SbVO4 (space group Cmc21) by DFT-PBEsol => cell volume per atom 12.5 Å3/atom
Fe4Pt4Pd2Mn5Ni (space group P2/m) by DFT-PBEsol (remark: not the ground state) => cell volume per atom 13.2 Å3/atom
trigonal Ca2MgAg3 (space group P-3m1) by PET-OMAD-S (machine-learned potential) => cell volume per atom 22.0 Å3/atom
monoclinic Sn2GeSSe5 (space group Cm) by r²SCAN+D3(BJ) => cell volume per atom 24.7 Å3/atom
tetragonal MoPt3Cu2 (space group P4/mmm) by DFT-r2SCAN => cell volume per atom 14.0 Å3/atom
orthorhombic RbVCl6 (space group Imm2) by DFT-PBEsol => cell volume per atom 28.9 Å3/atom
tetragonal Cs2VOF5 (space group I4mm) by DFT-r2SCAN => cell volume per atom 20.0 Å3/atom
CuAl2-type FeGe2 by PET-OMat-S (machine-learned potential) => cell volume per atom 14.6 Å3/atom